Computed values

With r2SCAN, we obtain for tetragonal Al4InZn3La2 (P-4m2, tetragonal) a NN Zn–Al separation of 2.47 angstrom, a NN In–Al separation of 2.70 angstrom and a NN La–Al separation of 3.30 angstrom.

Calculations on monoclinic AuAsTe (Cm, monoclinic) with r²SCAN+rVV10 yield a NN Au–As separation of 2.55 angstrom and a NN As–Te separation of 2.63 angstrom.

With r2SCAN, we obtain for TiTa5Fe6 (Immm) a NN Ta–Fe separation of 2.63 angstrom and a NN Ti–Fe separation of 2.63 angstrom.

Calculations on orthorhombic ScTeCl (Pmmn, orthorhombic) with r²SCAN+rVV10 yield a NN Sc–Cl separation of 2.52 angstrom and a NN Sc–Te separation of 2.90 angstrom.

Calculations on Ba6RhBi2 (P21/c) with r²SCAN+rVV10 yield a NN Ba–Rh separation of 2.94 angstrom and a NN Ba–Bi separation of 3.55 angstrom.

With r2SCAN, we obtain for Y3CoPd (P21/m) a distance between nearest cobalt atoms of 2.21 angstrom, a NN Y–Co separation of 2.83 angstrom and a NN Y–Pd separation of 2.88 angstrom.

With r2SCAN, we obtain for monoclinic CoW2P3 (C2/m, monoclinic) a NN Co–P separation of 2.23 angstrom and a NN W–P separation of 2.41 angstrom.

Calculations on tetragonal NpBaRbO4 (I4mm, tetragonal) with r²SCAN+U yield a NN Np–O separation of 2.01 angstrom, a NN Ba–O separation of 2.69 angstrom and a NN Rb–O separation of 2.72 angstrom.

Calculations on rhombohedral CuPdRh2Sc4 (R-3m, rhombohedral) with r2SCAN yield a NN Sc–Cu separation of 2.79 angstrom, a NN Sc–Rh separation of 2.79 angstrom and a NN Sc–Pd separation of 2.81 angstrom.

With r²SCAN+rVV10, we obtain for triclinic In3CuSe5 (P1, triclinic) a NN Cu–Se separation of 2.39 angstrom and a NN In–Se separation of 2.57 angstrom.

With r2SCAN, we obtain for orthorhombic CdOHF (P212121, orthorhombic) a NN O–H separation of 0.98 angstrom, a NN H–F separation of 1.74 angstrom and a NN Cd–O separation of 2.24 angstrom.

With r²SCAN+U, we obtain for orthorhombic Ta2CuO6 a NN Ta–O separation of 1.91 angstrom and a NN Cu–O separation of 1.96 angstrom.